- MgZnLa2In2 [Cmcm]: DFT (r2SCAN) D_calc 5.946 g/cc, ⟨dNN⟩ 3.044 angstrom, unit-cell edge length a 16.11 angstrom, b 6.425 angstrom, lattice constant c 6.447 angstrom
- Ga3AsSeS2 [Cm]: r2SCAN+rVV10 D_calc 4.392 g/cc, ⟨dNN⟩ 2.463 angstrom, unit-cell edge length a 6.279 angstrom, b 10.03 angstrom, lattice constant c 5.749 angstrom, conventional unit-cell parameter β 116.9 °
- InZnSr6 [Cmmm]: DFT (r2SCAN) D_calc 3.372 g/cc, ⟨dNN⟩ 3.594 angstrom, unit-cell edge length a 8.159 angstrom, b 20.84 angstrom, lattice constant c 4.088 angstrom, average nearest-neighbor distance at the 8-coordinate In site 3.481 angstrom
- AlGaInSb3 [P1], P1 atomic arrangement: DFT (PBEsol) D_calc 6.001 g/cc, ⟨dNN⟩ 2.737 angstrom, lattice constant c 10.78 angstrom
- GaCuN2Se6 [P-31c]: r2SCAN+D3(BJ) D_calc 5.655 g/cc, ⟨dNN⟩ 2.005 angstrom, unit-cell edge length a 5.843 angstrom, lattice constant c 12.62 angstrom, average nearest-neighbor distance at the 4-coordinate N site 2.083 angstrom
- Cu2HgAl2S5 [Cm], Cm order with 53% unlike pairs: DFT (PBEsol) D_calc 4.617 g/cc, ⟨dNN⟩ 2.265 angstrom, unit-cell edge length a 6.624 angstrom, b 19.14 angstrom, lattice constant c 6.561 angstrom, conventional unit-cell parameter β 110.4 °
- VGa2 [Fddd]: DFT (r2SCAN) D_calc 6.213 g/cc, ⟨dNN⟩ 2.600 angstrom, unit-cell edge length a 5.137 angstrom, b 8.961 angstrom, lattice constant c 17.68 angstrom, average nearest-neighbor distance at the 15-coordinate Ga site 3.121 angstrom
- Al2Ga2Sc3N7 [R3m]: hybrid DFT (HSE06) D_calc 5.131 g/cc, ⟨dNN⟩ 2.127 angstrom, unit-cell edge length a 3.039 angstrom, lattice constant c 51.74 angstrom, average nearest-neighbor distance at the 6-coordinate Ga site 2.130 angstrom